Relaxed structures from a DFT study of a free-standing (001) film of 6 cation layers cut from monoclinic (P21/c) HfO2; 2×1 cell, bare, doped with 1 Ca for Hf and 1 O vacancy per 53 Å² cell

They can include metastable forms, forms that only their symmetry keeps from distorting, and reference structures, such as a clean host or a free molecule. Many lattices were held, and may come from another functional. Learned potentials proposed many of the starting structures, and made any amorphous part.

A film (1 Ca, 23 Hf and 47 O atoms), relaxed in r2SCAN+rVV10:
71
Lattice="10.1736 0 0 0 5.1829 0 0 0 29.2" pbc="T T F"
O 4.042 1.51 6.976
O 9.124 1.513 6.992
O 1.248 4.17 7.327
O 6.346 4.165 7.334
Hf 2.816 0.235 7.885
Hf 7.903 0.234 7.902
Hf 0.081 2.767 8.141
Hf 5.17 2.759 8.136
O 1.587 1.546 8.636
O 6.672 1.542 8.648
O 3.592 3.868 9.033
O 8.676 3.87 9.058
O 3.957 1.203 9.535
O 9.041 1.205 9.559
O 0.816 3.513 10.064
O 5.896 3.5 10.072
Hf 2.486 2.367 10.441
Hf 7.569 2.364 10.462
Hf 9.807 4.946 10.846
Hf 4.731 4.957 10.833
O 1.273 0.933 11.212
O 6.376 0.922 11.218
O 3.15 3.87 11.766
O 8.229 3.864 11.799
O 3.612 1.345 12.084
O 8.696 1.341 12.129
O 0.382 4.255 12.725
O 5.461 4.288 12.733
Hf 2.071 0.219 13.039
Hf 7.159 0.221 13.077
Hf 4.292 2.799 13.457
Hf 9.351 2.811 13.493
O 0.853 1.665 13.813
O 5.985 1.7 13.794
O 2.72 3.908 14.409
O 7.797 3.913 14.463
O 8.284 1.244 14.746
O 3.2 1.251 14.65
O 5.024 3.456 15.343
O 10.124 3.518 15.364
Hf 1.638 2.38 15.627
Hf 6.728 2.358 15.698
Hf 3.878 4.978 16.044
Hf 8.912 4.945 16.148
O 5.585 0.856 16.378
O 0.389 0.953 16.455
O 2.267 3.895 17.01
O 7.37 3.829 17.095
O 2.761 1.372 17.204
O 7.856 1.308 17.394
O 4.627 4.275 17.88
O 9.686 4.218 18.071
Hf 1.204 0.274 18.245
Hf 6.34 0.119 18.326
Hf 3.358 2.882 18.588
O 5.007 1.628 18.911
Hf 8.477 2.741 18.86
O 10.067 1.453 19.236
O 1.845 3.998 19.597
O 6.921 3.828 19.699
O 2.425 1.368 19.756
O 7.298 1.243 19.998
O 4.218 3.664 20.419
Hf 5.615 2.271 20.653
O 9.302 3.183 20.87
Ca 9.031 0.168 20.994
Hf 1.023 2.51 20.956
Hf 2.891 5.066 21.266
O 4.551 0.996 21.733
O 0.978 0.723 21.79
O 2.137 3.508 22.224

A film (1 Ca, 23 Hf and 47 O atoms), relaxed in r2SCAN+rVV10:
71
Lattice="10.1736 0 0 0 5.1829 0 0 0 29.3" pbc="T T F"
O 3.994 1.531 7
O 9.086 1.526 7.01
O 1.227 4.178 7.327
O 6.314 4.18 7.32
Hf 2.773 0.256 7.91
Hf 7.858 0.253 7.914
Hf 0.049 2.79 8.148
Hf 5.136 2.79 8.141
O 1.531 1.55 8.674
O 6.618 1.552 8.67
O 3.561 3.894 9.057
O 8.649 3.892 9.054
O 3.907 1.233 9.565
O 8.99 1.23 9.581
O 5.888 3.566 10.04
O 0.797 3.56 10.055
Hf 2.44 2.387 10.473
Hf 7.523 2.391 10.475
Hf 4.687 4.97 10.843
Hf 9.778 4.972 10.855
O 1.216 0.987 11.268
O 6.297 0.991 11.264
O 3.113 3.892 11.801
O 8.207 3.89 11.791
O 3.564 1.358 12.122
O 8.641 1.355 12.153
O 0.374 4.246 12.71
O 5.47 4.226 12.678
Hf 2.033 0.247 13.087
Hf 7.1 0.239 13.082
Hf 4.24 2.829 13.489
Hf 9.334 2.831 13.496
O 0.796 1.647 13.881
O 5.859 1.622 13.897
O 7.773 3.933 14.44
O 2.682 3.926 14.475
O 3.163 1.283 14.703
O 8.201 1.286 14.766
O 5.067 3.618 15.277
O 10.122 3.583 15.32
Hf 1.624 2.405 15.691
Hf 6.637 2.384 15.715
Hf 8.862 4.961 16.087
Hf 3.814 4.975 16.161
O 0.277 1.046 16.493
O 5.383 1.101 16.636
O 7.368 3.834 17.058
O 2.206 3.892 17.117
O 2.659 1.288 17.227
O 7.777 1.285 17.436
O 4.697 4.199 17.856
O 9.734 4.183 17.898
Hf 1.166 0.228 18.137
Hf 6.223 0.133 18.365
Hf 8.525 2.784 18.69
Ca 3.5 2.662 18.84
O 10.138 1.579 19.115
O 7.198 3.991 19.647
O 4.969 1.122 19.654
O 2.213 0.913 19.937
O 7.531 1.364 20.235
O 9.571 3.584 20.495
O 4.784 3.694 20.558
Hf 0.776 2.181 20.877
Hf 3.744 0.059 20.997
O 2.23 3.585 20.967
Hf 6.068 2.427 21.252
Hf 8.373 4.924 21.259
O 9.857 0.928 21.974
O 4.814 1.184 22.233
O 7.204 3.723 22.3

A film (1 Ca, 23 Hf and 47 O atoms), relaxed in r2SCAN+rVV10:
71
Lattice="10.1736 0 0 0 5.1829 0 0 0 29.3" pbc="T T F"
O 3.994 1.512 7.006
O 9.089 1.507 7.011
O 1.219 4.161 7.345
O 6.301 4.167 7.353
Hf 2.774 0.234 7.916
Hf 7.863 0.234 7.92
Hf 0.045 2.764 8.16
Hf 5.129 2.763 8.16
O 1.538 1.535 8.673
O 6.632 1.544 8.663
O 3.552 3.87 9.069
O 8.64 3.867 9.069
O 3.913 1.205 9.567
O 9 1.203 9.578
O 0.784 3.522 10.077
O 5.86 3.504 10.087
Hf 2.442 2.364 10.476
Hf 7.529 2.363 10.478
Hf 4.683 4.949 10.858
Hf 9.773 4.947 10.865
O 6.329 0.922 11.232
O 1.225 0.948 11.26
O 3.104 3.864 11.811
O 8.197 3.864 11.806
O 3.569 1.336 12.119
O 8.653 1.337 12.148
O 0.357 4.241 12.735
O 5.427 4.266 12.739
Hf 2.031 0.224 13.086
Hf 7.109 0.217 13.08
Hf 4.239 2.799 13.494
Hf 9.329 2.806 13.506
O 5.923 1.681 13.815
O 0.807 1.644 13.869
O 2.666 3.905 14.48
O 7.76 3.91 14.457
O 3.163 1.257 14.694
O 8.225 1.246 14.762
O 5.008 3.492 15.346
O 10.098 3.534 15.355
Hf 1.619 2.385 15.692
Hf 6.666 2.356 15.697
Hf 3.798 4.944 16.135
Hf 8.848 4.93 16.116
O 5.492 0.922 16.446
O 0.294 0.992 16.481
O 7.372 3.775 17.082
O 2.166 3.858 17.127
O 2.672 1.263 17.227
O 7.834 1.255 17.46
O 4.591 4.301 17.906
O 9.709 4.189 17.971
Hf 1.155 0.216 18.133
Hf 6.212 0.121 18.305
Ca 3.532 2.627 18.794
Hf 8.512 2.755 18.761
O 0.064 1.642 19.135
O 5.388 1.607 19.297
O 7.181 4.037 19.679
O 2.245 0.766 20.067
O 7.676 1.442 20.429
O 9.562 3.562 20.597
O 4.578 3.848 20.553
Hf 0.695 2.115 21.029
Hf 5.973 2.473 21.104
Hf 8.308 4.902 21.335
Hf 3.372 5.002 21.423
O 2.09 3.424 21.684
O 4.697 1.212 22.035
O 9.891 0.826 22.092
O 7.043 3.762 22.294

A film (1 Ca, 23 Hf and 47 O atoms), relaxed in r2SCAN+rVV10:
71
Lattice="10.1736 0 0 0 5.1829 0 0 0 29.3" pbc="T T F"
O 4.009 1.543 6.994
O 9.088 1.545 6.995
O 1.231 4.199 7.32
O 6.32 4.194 7.311
Hf 2.782 0.271 7.902
Hf 7.864 0.27 7.902
Hf 0.055 2.804 8.136
Hf 5.143 2.806 8.134
O 1.545 1.573 8.654
O 6.621 1.564 8.668
O 3.568 3.906 9.043
O 8.654 3.909 9.041
O 3.915 1.244 9.563
O 8.998 1.248 9.561
O 0.795 3.562 10.049
O 5.896 3.588 10.036
Hf 2.449 2.405 10.463
Hf 7.53 2.406 10.462
Hf 4.696 4.988 10.842
Hf 9.785 4.989 10.837
O 1.236 0.985 11.235
O 6.295 1.02 11.273
O 3.125 3.915 11.776
O 8.207 3.908 11.777
O 3.57 1.39 12.135
O 8.649 1.37 12.121
O 5.473 4.241 12.694
O 0.37 4.275 12.701
Hf 2.042 0.256 13.073
Hf 7.113 0.251 13.071
Hf 9.348 2.835 13.468
Hf 4.234 2.858 13.504
O 0.818 1.668 13.84
O 5.847 1.621 13.929
O 7.777 3.934 14.421
O 2.699 3.95 14.419
O 3.171 1.308 14.738
O 8.22 1.286 14.707
O 10.108 3.541 15.31
O 5.063 3.65 15.361
Hf 1.602 2.381 15.709
Hf 6.667 2.402 15.675
Hf 8.947 4.998 16.052
Hf 3.784 5.042 16.169
O 0.322 0.989 16.47
O 5.39 1.221 16.729
O 2.249 3.888 16.977
O 7.344 3.894 17.04
O 2.605 1.239 17.285
O 7.846 1.338 17.324
O 9.692 4.195 17.899
O 4.591 4.529 18.077
Hf 6.392 0.061 18.237
Hf 1.21 0.135 18.334
Ca 3.488 2.677 18.654
Hf 8.58 2.75 18.684
O 10.106 1.539 19.144
O 7.038 3.816 19.638
O 1.879 3.874 19.659
O 7.134 1.216 19.974
O 2.242 1.149 20.169
O 9.416 3.607 20.507
O 4.457 3.466 20.564
Hf 0.789 2.387 20.995
Hf 5.959 2.464 21.215
Hf 3.117 4.778 21.178
Hf 8.193 4.942 21.213
O 4.751 0.918 21.657
O 9.596 1.055 21.808
O 1.923 3.578 22.203
O 7.073 3.713 22.306

A film (1 Ca, 23 Hf and 47 O atoms), relaxed in r2SCAN+rVV10:
71
Lattice="10.1736 0 0 0 5.1829 0 0 0 29.2" pbc="T T F"
O 3.811 1.547 7.013
O 8.891 1.552 7.008
O 1.063 4.194 7.278
O 6.145 4.193 7.298
Hf 2.579 0.278 7.914
Hf 7.664 0.284 7.915
Hf 4.959 2.822 8.133
Hf 10.049 2.828 8.12
O 1.322 1.56 8.687
O 6.407 1.556 8.702
O 3.395 3.922 9.034
O 8.487 3.933 9.034
O 3.702 1.263 9.591
O 8.79 1.276 9.586
O 5.732 3.631 10.014
O 0.659 3.651 9.98
Hf 2.243 2.427 10.476
Hf 7.326 2.415 10.49
Hf 4.517 5.003 10.846
Hf 9.599 4.999 10.822
O 0.978 1.088 11.315
O 6.083 1.063 11.331
O 2.956 3.927 11.766
O 8.047 3.923 11.766
O 3.358 1.383 12.161
O 8.444 1.37 12.168
O 0.263 4.177 12.602
O 5.324 4.21 12.665
Hf 1.827 0.266 13.087
Hf 6.922 0.26 13.124
Hf 4.068 2.857 13.5
Hf 9.178 2.856 13.464
O 0.505 1.523 14.019
O 5.635 1.578 14.004
O 7.645 3.902 14.398
O 2.571 4.008 14.4
O 8.021 1.291 14.789
O 2.912 1.367 14.75
O 10.082 3.759 15.185
O 4.945 3.691 15.281
Hf 6.538 2.455 15.727
Hf 1.292 2.337 15.787
Hf 3.651 5.049 16.038
Hf 8.821 5.013 16.154
O 5.057 1.362 16.733
O 10.004 1.409 16.828
O 7.146 4.064 16.913
O 2.41 3.619 16.956
O 2.458 1.078 17.3
O 7.547 1.376 17.468
O 9.736 3.993 17.729
O 4.574 4.329 17.942
Hf 3.789 2.447 18.049
Hf 6.337 0.017 18.531
Hf 8.958 2.397 18.569
Ca 1.425 4.696 18.766
O 5.249 1.703 19.33
O 7.63 3.838 19.445
O 0.026 1.058 19.546
O 2.785 2.42 19.829
O 7.646 1.275 20.18
O 0.003 3.538 20.382
O 5.352 4.484 20.451
Hf 4.13 0.835 20.834
Hf 1.023 1.886 21.029
Hf 6.492 2.871 21.008
Hf 8.864 4.989 21.025
O 2.268 0.251 21.127
O 5.086 1.92 22.087
O 7.717 3.859 22.143
O 9.906 1.001 22.192

A film (1 Ca, 23 Hf and 47 O atoms), relaxed in r2SCAN+rVV10:
71
Lattice="10.1736 0 0 0 5.1829 0 0 0 29.2" pbc="T T F"
O 4.035 1.479 6.994
O 9.098 1.495 6.995
O 1.233 4.146 7.326
O 6.326 4.144 7.362
Hf 2.804 0.204 7.896
Hf 7.886 0.218 7.918
Hf 0.058 2.748 8.141
Hf 5.157 2.73 8.157
O 1.567 1.522 8.636
O 6.662 1.522 8.679
O 3.574 3.829 9.028
O 8.656 3.848 9.066
O 3.939 1.163 9.554
O 9.039 1.189 9.562
O 0.801 3.507 10.054
O 5.875 3.472 10.117
Hf 2.452 2.351 10.419
Hf 7.581 2.359 10.486
Hf 4.749 4.948 10.868
Hf 9.796 4.941 10.868
O 1.268 0.927 11.242
O 6.365 0.924 11.248
O 3.148 3.832 11.761
O 8.233 3.875 11.813
O 3.574 1.296 12.076
O 8.693 1.357 12.12
O 0.434 4.244 12.719
O 5.426 4.328 12.841
Hf 2.04 0.225 13.082
Hf 7.148 0.309 13.157
Hf 4.246 2.735 13.327
Hf 9.319 2.833 13.526
O 0.916 1.717 13.82
O 5.902 1.793 13.787
O 7.873 4.034 14.45
O 3.039 3.973 14.519
O 8.387 1.307 14.704
O 3.222 1.365 14.744
O 0.063 3.628 15.295
Hf 1.619 2.428 15.703
Ca 6.718 2.455 15.801
Hf 8.959 5.028 16.116
Hf 3.78 5.102 16.195
O 5.598 0.618 16.338
O 0.504 0.981 16.5
O 2.348 3.816 17.081
O 7.592 3.904 17.164
O 2.84 1.264 17.413
O 7.931 1.261 17.509
O 4.817 3.904 17.646
O 9.882 4.176 17.93
Hf 6.369 0.105 18.263
Hf 1.219 0.191 18.387
Hf 3.537 2.763 18.726
Hf 8.603 2.803 18.73
O 5.128 1.498 19.094
O 0.087 1.638 19.176
O 2.094 3.963 19.62
O 7.117 3.926 19.653
O 2.4 1.296 20.162
O 7.497 1.292 20.199
O 4.485 3.661 20.408
O 9.531 3.663 20.539
Hf 5.944 2.395 21.027
Hf 0.826 2.4 21.073
Hf 3.232 4.931 21.254
Hf 8.271 4.936 21.314
O 4.747 1.02 21.855
O 9.824 1.017 21.9
O 7.036 3.647 22.206
O 2.019 3.66 22.177

A film (1 Ca, 23 Hf and 47 O atoms), relaxed in r2SCAN+rVV10:
71
Lattice="10.1736 0 0 0 5.1829 0 0 0 29.3" pbc="T T F"
O 3.964 1.563 7.004
O 9.012 1.528 7.126
O 1.149 4.182 7.358
O 6.304 4.143 7.488
Hf 2.695 0.284 7.874
Hf 7.824 0.243 8.062
Hf 5.08 2.754 8.232
Hf 10.168 2.797 8.235
O 1.475 1.544 8.718
O 6.521 1.48 8.854
O 3.582 4.002 9.004
O 8.604 3.865 9.183
O 3.842 1.32 9.527
O 8.916 1.203 9.703
O 0.794 3.562 10.105
O 5.753 3.43 10.32
Hf 2.38 2.35 10.581
Hf 7.434 2.304 10.654
Hf 4.564 5.06 10.744
Hf 9.754 4.927 10.947
O 1.153 0.976 11.328
O 6.281 0.747 11.477
O 3.223 3.871 11.76
O 8.164 3.834 11.906
O 3.53 1.179 12.063
O 8.687 1.337 12.253
O 0.396 4.214 12.766
Hf 2.089 0.166 13.2
Hf 7.343 0.258 13.3
Ca 4.275 2.686 13.538
Hf 9.449 2.788 13.641
O 0.888 1.617 13.937
O 6.047 1.504 14.016
O 7.891 3.91 14.544
O 2.662 3.916 14.574
O 3.171 1.189 14.847
O 8.381 1.272 14.878
O 5.28 3.754 15.265
O 0.02 3.5 15.451
Hf 1.722 2.362 15.805
Hf 6.711 2.394 15.8
Hf 3.913 4.927 16.157
Hf 9.019 4.947 16.267
O 0.488 0.932 16.592
O 5.485 1.054 16.639
O 2.397 3.824 17.159
O 7.474 3.829 17.162
O 2.82 1.301 17.509
O 7.89 1.29 17.514
O 4.765 4.151 17.968
O 9.815 4.208 18.06
Hf 6.317 0.222 18.443
Hf 1.266 0.226 18.455
Hf 3.513 2.801 18.813
Hf 8.578 2.796 18.833
O 0.056 1.633 19.243
O 5.118 1.594 19.289
O 2.048 3.956 19.718
O 7.123 3.976 19.723
O 2.374 1.293 20.243
O 7.463 1.317 20.256
O 9.49 3.634 20.635
O 4.429 3.665 20.603
Hf 0.806 2.403 21.151
Hf 5.884 2.406 21.167
Hf 3.176 4.941 21.383
Hf 8.254 4.942 21.384
O 4.7 1.03 21.998
O 9.805 1.011 21.97
O 1.954 3.663 22.285
O 7.023 3.678 22.296

A film (1 Ca, 23 Hf and 47 O atoms), relaxed in r2SCAN+rVV10:
71
Lattice="10.1736 0 0 0 5.1829 0 0 0 29.2" pbc="T T F"
O 3.975 1.473 6.988
O 9.002 1.497 7.025
O 1.15 4.148 7.321
O 6.268 4.126 7.363
Hf 2.729 0.203 7.883
Hf 7.799 0.216 7.949
Hf 10.155 2.755 8.149
Hf 5.086 2.725 8.159
O 1.491 1.524 8.624
O 6.561 1.495 8.743
O 3.507 3.825 8.997
O 8.585 3.855 9.086
O 3.863 1.16 9.542
O 8.95 1.202 9.6
O 0.732 3.514 10.052
O 5.823 3.514 10.119
Hf 2.379 2.347 10.414
Hf 7.499 2.371 10.522
Hf 9.736 4.947 10.877
Hf 4.668 4.965 10.87
O 1.193 0.936 11.24
O 6.244 0.994 11.352
O 3.115 3.827 11.717
O 8.145 3.899 11.829
O 3.515 1.298 12.052
O 8.6 1.353 12.17
O 0.359 4.227 12.713
O 5.349 4.347 12.894
Hf 2.007 0.22 13.113
Hf 7.063 0.265 13.173
Hf 4.153 2.713 13.346
Hf 9.343 2.816 13.516
O 0.778 1.621 13.845
O 5.901 1.839 14.004
O 2.809 3.888 14.365
O 7.762 3.93 14.483
O 3.136 1.385 14.613
O 8.299 1.239 14.779
O 10.154 3.513 15.334
Hf 6.944 2.311 15.841
Hf 1.682 2.408 15.754
Ca 3.859 5.073 16.104
Hf 9.042 4.954 16.188
O 0.486 0.945 16.485
O 5.633 1.088 16.57
O 2.266 3.822 17.114
O 7.498 3.826 17.083
O 7.972 1.284 17.449
O 2.761 1.367 17.441
O 4.895 3.985 17.789
O 9.806 4.23 17.983
Hf 1.299 0.211 18.38
Hf 6.283 0.184 18.36
Hf 3.529 2.825 18.695
Hf 8.628 2.798 18.808
O 5.077 1.512 19.228
O 0.081 1.633 19.184
O 7.169 3.991 19.649
O 2.09 3.97 19.654
O 2.388 1.291 20.191
O 7.479 1.335 20.186
O 4.485 3.696 20.474
O 9.53 3.647 20.577
Hf 0.844 2.399 21.094
Hf 5.897 2.407 21.085
Hf 3.22 4.947 21.302
Hf 8.271 4.953 21.311
O 4.727 1.047 21.942
O 9.818 1.024 21.909
O 2.008 3.663 22.212
O 7.035 3.684 22.212
